Cs2TaF4 (#69) / DFT (PBEsol) (remark: doubtful: it relaxed to a cell whose proportions differ from the given one's by over 8%) / formation energy: -2.1 eV per atom
KNaSbH (#156) / DFT (PBEsol) / formation energy: -0.3 eV per atom
YAgAu2 (#139) / rev-vdW-DF2 (remark: doubtful: it includes the strain energy of another functional's geometry) / formation energy: -0.6 eV per atom
Sc5Co4Ni (#123) / DFT (r2SCAN) / formation energy: -0.4 eV per atom
ordered Zr0.5Ti0.5Cu2In (#123) / PET-OMat-S (machine-learned potential) / formation energy: -0.2 eV per atom
CsLiI2 (Immm) / DFT (PBEsol) / formation energy: -1.5 eV per atom
ordered Cs0.5K0.5MgAs (#99) / DFT (PBEsol) / formation energy: -0.7 eV per atom
MgRh2O6 (P-31m) / DFT (PBEsol) / formation energy: -1.1 eV per atom